tetragonal PbHgTi2O6 (P4_2/nmc); Meep, on r²SCAN+rVV10 with the gap of HSE06; efficiency of a flat lens's zone at 633 nm 77 %
rhombohedral TiSn2GeO6 (R3m); Meep, on r²SCAN with the gap of HSE06; efficiency of a flat lens's zone at 633 nm 65 %
tetragonal Cd3Ga2Si2As4S4 (P-4), gap: HSE06, wavelength: 633, pitch: 285, height: 316; an index that was given by hand (remark: with an index that was given by hand); efficiency of a flat lens's zone at 633 nm 78 %; film's refractive index n at 633 nm 2.94; film's extinction coefficient k at 633 nm 0.00
Zn5Be3Te8 (P-4); Meep, on r²SCAN with the gap of HSE06; efficiency of a flat lens's zone at 633 nm 79 %
γ-Bi2Sn2O7; Meep, on r²SCAN with the gap of HSE06; efficiency of a flat lens's zone at 633 nm 45 %
triclinic Ti3SnO7 (P-1); Meep, on r²SCAN with the gap of HSE06; efficiency of a flat lens's zone at 633 nm 59 %
tetragonal Ca2AgAuTi4O12 (P4_2/nmc); Meep, on r²SCAN with the gap of HSE06; efficiency of a flat lens's zone at 633 nm 49 %
YBi7Au4O18 (P1); Meep, on r²SCAN with the gap of HSE06; efficiency of a flat lens's zone at 633 nm 62 %
rhombohedral SrHg3Ti4O12 (R-3); Meep, on r²SCAN with the gap of HSE06; efficiency of a flat lens's zone at 633 nm 60 %
tetragonal HgAu2O4 (I4_1/a); Meep, on r²SCAN+rVV10 with the gap of HSE06; efficiency of a flat lens's zone at 633 nm 75 %
CaHgTi2O6 (P42/nmc); Meep, on r²SCAN with the gap of HSE06; efficiency of a flat lens's zone at 633 nm 60 %